DFT results

1. thermal atomic layer deposition of Al$_3$Ta on Al-terminated Al$_3$Ta(110) using Ta(CH$_3$)$_3$Cl$_2$ followed by Al(CH$_3$CH(CH$_2$)CH$_3$)3, doses: 10 Pa for 2 s then 100 Pa for 10 s, with 5 s purges: a mean-field microkinetic model on optB88-vdW//rev-vdW-DF2 (worse than guessing on published processes) (remark: this model missed its lab check; growth from the precursor alone may be false; the model has no sink for the precursor's carbon, so any that stays limits growth; saturation is unsure, as dense layers rebuild the surface; the cycles deposit an excess of the co-reactant's metal, off the film's composition, with solid Al4C3 favoured; the co-reactant alone keeps depositing its own metal) net GPC (Al, 200 °C) 18000 atoms/nm², net GPC (Ta, 200 °C) 3.1 atoms/nm²
2. gas-phase ion-pair formation e⁻ + LaCp3 → LaCp2⁺ + Cp⁻ + e⁻: PBE0-D3(BJ)//ωB97X-D3(BJ) (remark: not checked against measurements) thermochemical onset at 0 K 6.97 eV
3. the gas-phase ion-pair formation e⁻ + Ga(OSiH3) → Ga⁺ + SiH3O⁻ + e⁻: CCSD(T)//ωB97X-D3(BJ) (remark: not checked against measurements) thermochemical onset at 0 K 7.83 eV
4. 4H-SiC, silicon vacancies, 4H, hexagonal silicon site, +2 charge state, defect density 1e20 cm⁻³, electron-phonon scattering neglected, isotropic average: PBEsol (partly with r2SCAN force constants) + T-matrix and Boltzmann transport (remark: the same calculation in r2SCAN missed its lab check on dopants that give free carriers; the defect's scattering is probably a little low; the change in the bonds probably reaches beyond the atoms calculated; from a small supercell, whose images affect the defect strongly; a lower structure may have been missed; this charge state may not be the stable one; sensitive to a small gap between the defect's levels) phonon thermal conductivity at 200 K 190 W m-1 K-1, phonon thermal conductivity at 400 K 98.7 W m-1 K-1, phonon thermal conductivity at 600 K 71.9 W m-1 K-1
5. gas-phase dissociative electron attachment e⁻ + InMe2(dmae) → InMe(dmae) + CH3⁻, dmae: 2-dimethylaminoethoxo: B2GP-PLYP-D3(BJ)//ωB97X-D3(BJ) (remark: not checked against measurements) thermochemical onset at 0 K 2.76 eV
6. amorphous InGaZnO4 with 6.9 OH per nm², Si atom (bonded to 3 H and N, and to O of the surface) of intact adsorbed trisilylamine, coverage 0.86 per nm²: PBEsol ΔSCF on r2SCAN+rVV10 geometries (remark: not checked against measurements; one small patch, and a learned potential made the glass; the surface is metastable, as it has a lower form; at best metastable, as a reacted form is lower) Si 2p3/2 core-level shift (CLS) referenced to Si coordinated by 3 H and N in gas-phase SiH$_3$(NSi$_2$H$_6$) -1.51 eV
7. In-Ga-Zn oxide (amorphous, 10:1:1 metal atomic ratio), O atom (bonded to 4 In at 2.10 to 2.25 Å), non-defective cell, melt-quench realization 2: LAK on r2SCAN geometries (remark: such values missed their lab check; a learned potential made the glass) ¹⁷O C_Q 1.85 MHz
8. the gas-phase reaction BH2(OH) → BH(OH) + H: CCSD(T)//PBE0-D3(BJ) (remark: not checked against measurements) reaction enthalpy for bond cleavage at 298 K 434.9 kJ/mol
9. In-Ga-Zn oxide (amorphous, 5:1:3 metal atomic ratio), O atom (bonded to 3 In and 1 Zn; to 2 In and 1 Zn without the defect; 3.39 Å from the defect) at interstitial H (charge -1; as a hydroxyl; nearest metals Ga at 2.4 Å, Ga at 2.6 Å, Zn at 2.6 Å, In at 2.7 Å and In at 2.8 Å): DFT (r2SCAN) (remark: not checked against measurements; a learned potential made the glass; it may ionize in a larger cell; metals trap two of the electrons, and in HSE06 such forms are almost never as stable as charge +1; includes a lasting rearrangement of the glass; without the cell's charged background, about 0.2 eV higher per unit of positive charge; with the core hole its sign may differ) O 1s binding energy shift without final-state effects, relative to the O average in the defect-free film 0.03 eV, ΔE$_B$(O 1s, initial state) with respect to the same site in the defect-free cell 0.80 eV
10. bare AlN(10-10) surface, intact adsorbed WF6, surface coverage 1.08 nm⁻²: r2SCAN on r2SCAN+rVV10 geometries (remark: partly dissociated, with a bond stretched by over 18%; at best metastable, as a reacted form is lower) change in vacuum level on adsorption (after minus before) 0.74 eV
11. nickel silicide (NiSi$_2$), densely packed step exposing a triangular microfacet (step B) on the (111) facet, fluorite structure, unreconstructed, full Si-Ni-Si trilayer termination, stoichiometric single-layer step on vicinal (553), terrace width 14.3 Å, most stable edge in PBEsol at midpoint chemical potentials, lowest-coordinated edge atom 6-fold Ni: r2SCAN+rVV10 on rescaled PBEsol geometries (remark: this method missed its lab check; not converged with the slab's thickness or the k-mesh) E$_{step}$ per period along the step 362 meV, E$_{step}$ per unit length 95.3 meV/Å
12. H-terminated Si(110) (one H per top-layer Si atom), reaction Si-H* + PH2(tBu) → Si-PH(tBu)* + H2 (PH2(tBu) = (tert-butyl)phosphine), cell footprint 1.25 nm²: rev-vdW-DF2//r2SCAN+rVV10 (remark: r2SCAN+rVV10 missed its lab check on barriers) ΔE‡ (from the adsorbed state) 1.87 eV, apparent barrier (transition state vs. separated reactants) 1.56 eV
13. B4C (space group Cm), interstitial Si: DFT (r2SCAN) (remark: the guest may have taken a host atom's site) net atomic charge of Si from Bader analysis, defect charge state 0 2.54 e, net atomic charge of Si from Bader analysis, defect charge state -2 2.73 e
14. the reaction RhO(chd)* → RhO* + chd* on Rh(111), chd: 1,3-cyclohexadiene: optB88-vdW//rev-vdW-DF2 (remark: the same calculation in rev-vdW-DF2 missed its lab check; DFT didn't follow the whole path) activation barrier relative to the adsorbed reactant 0.85 eV
15. alpha-CaF$_2$, Si$_{\mathrm{F}}$ defect: r2SCAN with HSE06 band edges (remark: an unsure finite-size correction) ZPL position for electron capture by a center of charge +5 4.76 eV, Franck-Condon shift d$_{FC}$ for capture of an electron by a center of charge +5 2.50 eV, avg. phonon energy (e⁻ capture at q = +5) 12 meV, lower bound on the electron–phonon coupling strength (Huang–Rhys S) for electron capture at defect charge +5 215.8, classical nonradiative multiphonon (NMP) barrier for electron capture in charge state +5 0.51 eV, luminescence band width at 300 K for capture of an electron by the defect with charge +5 0.85 eV
16. wurtzite ZnO (space group P63mc), Cu on Zn's site next to Sn on Zn's site, charge +1: DFT (r2SCAN) (remark: such values missed their lab check) initial-state chemical shift of the oxygen 1s binding energy for one atom 1.2 Å from the centre of the defect, referenced to the perfect lattice 1.07 eV, initial-state chemical shift of the oxygen 1s binding energy for one atom 1.9 Å from the centre of the defect, referenced to the perfect lattice 0.23 eV, initial-state O 1s core-level shift (CLS) in binding energy vs. pristine bulk, mean over 2 atoms 2.9 Å from the defect centre 1.37 eV, initial-state O 1s core-level shift (CLS) in binding energy vs. pristine bulk, mean over 2 atoms 3.0 Å from the defect centre 0.21 eV, initial-state chemical shift of the oxygen 1s binding energy for one atom 3.6 Å from the centre of the defect, referenced to the perfect lattice 1.25 eV, initial-state chemical shift of the oxygen 1s binding energy for one atom 4.3 Å from the centre of the defect, referenced to the perfect lattice 0.27 eV